Computed values

r2SCAN with semicore states predicts that an O atom (bonded to 3 In and 2 Zn at 2.11 to 2.39 Å) in amorphous In-Zn-O with In:Zn = 2:1 (pristine structure from quench run 4) (remark: such values missed their lab check; a learned potential made the glass) has a ¹⁷O C_Q of 1.86 MHz.

r2SCAN predicts that an O atom (bonded to 4 In; 3.93 Å from the defect) at an O vacancy with one H 2.6 Å away (charge -1; as H on metal; the missing O was bonded to 3 In and 1 Zn; the metals nearest to the vacant site are In at 1.8 Å, Zn at 2.3 Å, In at 2.3 Å, In at 2.6 Å and Zn at 2.8 Å) in amorphous In-Ga-Zn-O (In:Ga:Zn = 2:1:3) (remark: such values missed their lab check; a learned potential made the glass; it may ionize in a larger cell; metals trap two of the electrons, and in HSE06 such forms are almost never as stable as charge +1) has a ¹⁷O C_Q of -2.38 MHz and a quadrupole asymmetry parameter η of 0.61.

LAK on r2SCAN geometries predicts that an O atom (neighbours Zn at 1.92 Å (which has 3 O), Zn at 1.99 Å (4 O), Zn at 2.00 Å (4 O), Zn at 2.06 Å (3 O); 2.91 Å from the defect) at an O vacancy holding two H (charge 0; as two H on metals; the missing O was bonded to 2 Ga and 1 Zn; nearest metals Ga at 1.8 Å, Zn at 2.0 Å, Ga at 2.8 Å, Zn at 3.2 Å and Zn at 3.3 Å) in amorphous Ga-Zn-O with Ga:Zn = 1:5 (remark: such values missed their lab check; a learned potential made the glass; includes a lasting rearrangement of the glass; the sign means little, as η is near 1) has a ¹⁷O C_Q of -2.25 MHz and a quadrupole asymmetry parameter η of 0.99.

LAK on r2SCAN geometries predicts that an O atom (bonded to 2 In and 1 Zn; to 3 In and 1 Zn without the defect; 2.66 Å from the defect) at interstitial H (charge -1; as a hydroxyl; nearest metals Zn at 2.6 Å, In at 2.7 Å, In at 3.0 Å, In at 3.1 Å and In at 3.1 Å) in amorphous In-Ga-Zn-O (In:Ga:Zn = 2:1:1) (remark: such values missed their lab check; a learned potential made the glass; metals trap two of the electrons, and in HSE06 such forms are almost never as stable as charge +1; includes a lasting rearrangement of the glass) has a ¹⁷O C_Q of -3.57 MHz.

LAK on r2SCAN geometries gives an O atom (bonded to 2 Ga and 1 Zn at 1.84 to 1.93 Å) in amorphous In-Ga-Zn-O (In:Ga:Zn = 1:3:6) (pristine structure from quench run 7) (remark: such values missed their lab check; a learned potential made the glass) a ¹⁷O C_Q of 5.58 MHz.

HSE06 on r2SCAN geometries predicts that an O atom (bonded to 3 Ga; 2.84 Å from the defect) at an O vacancy (charge 0; the missing O was bonded to 3 Ga; nearest metals Ga at 1.4 Å, Ga at 1.5 Å, Ga at 2.3 Å, Ga at 3.3 Å and Ga at 3.3 Å) in non-crystalline Ga2O3 (remark: such values missed their lab check; a learned potential made the glass) has a ¹⁷O C_Q of 5.60 MHz.

LAK on r2SCAN geometries predicts that an O atom (bonded to 1 In and 2 Ga; 2.68 Å from the defect) at an O vacancy holding one H (charge -1; as H on metal; the missing O was bonded to 1 In and 2 Ga; nearest metals Ga at 1.8 Å, In at 2.1 Å, Ga at 2.1 Å, Ga at 3.4 Å and Ga at 3.6 Å) in amorphous In-Ga-O with In:Ga = 1:5 (remark: such values missed their lab check; a learned potential made the glass; metals trap two of the electrons, and in HSE06 such forms are almost never as stable as charge +1) has a ¹⁷O C_Q of 4.59 MHz.

LAK on r2SCAN geometries gives an O atom (bonded to 1 In, 2 Ga and 1 Zn; 3.92 Å from the defect) at interstitial H (charge -1; as a hydroxyl; nearest metals In at 2.6 Å, Zn at 2.6 Å, In at 2.7 Å, Ga at 2.8 Å and Ga at 3.0 Å) in amorphous In-Ga-Zn oxide (In:Ga:Zn = 3:2:1) (remark: such values missed their lab check; a learned potential made the glass; it may ionize in a larger cell; metals trap two of the electrons, and in HSE06 such forms are almost never as stable as charge +1) a ¹⁷O C_Q of -2.46 MHz.

HSE06 on r2SCAN geometries predicts that an O atom (bonded to 2 Ga and 1 Zn; 2.65 Å from the defect) at an O vacancy holding two H (charge +2; as one H on metal and a hydroxyl; the missing O was bonded to 2 Ga and 2 Zn; nearest metals Ga at 1.9 Å, Zn at 1.9 Å, Ga at 2.4 Å, Zn at 2.5 Å and Zn at 3.3 Å) in amorphous Ga-Zn-O with Ga:Zn = 2:1 (remark: such values missed their lab check; a learned potential made the glass) has a ¹⁷O C_Q of 5.10 MHz.

r2SCAN with semicore states predicts that an O atom (bonded to 3 In and 1 Zn at 2.10 to 2.24 Å) in amorphous In-Zn-O with In:Zn = 1:1 (pristine structure from quench run 6) (remark: such values missed their lab check; a learned potential made the glass) has a ¹⁷O C_Q of 2.66 MHz.

r2SCAN predicts that an O atom (bonded to 2 Ga; to 3 Ga without the defect; 3.76 Å from the defect) at interstitial H (charge -1; as a hydroxyl; nearest metals Ga at 2.4 Å, Ga at 2.5 Å, Ga at 2.8 Å, Ga at 3.0 Å and Ga at 3.2 Å) in amorphous Ga-Zn-O with Ga:Zn = 5:1 (remark: such values missed their lab check; a learned potential made the glass; metals trap two of the electrons; includes a lasting rearrangement of the glass) has a ¹⁷O C_Q of -5.90 MHz and a quadrupole asymmetry parameter η of 0.70.

LAK on r2SCAN geometries predicts that an O atom (bonded to 2 In and 1 Ga; 2.85 Å from the defect) at an O vacancy holding two H (charge 0; as two H on metals; the missing O was bonded to 3 In and 1 Zn; nearest metals In at 2.2 Å, Zn at 2.2 Å, In at 2.3 Å, In at 2.5 Å and Ga at 3.2 Å) in amorphous In-Ga-Zn-O (In:Ga:Zn = 4:1:1) (remark: such values missed their lab check; a learned potential made the glass) has a ¹⁷O C_Q of 3.76 MHz.